{"compound": "Ba2AlNbO6", "space_group": "Fm-3m", "system": "-2.4% uniaxial strain along [111]", "method": "DSH", "calculated bandgap energy [eV]": 5.47}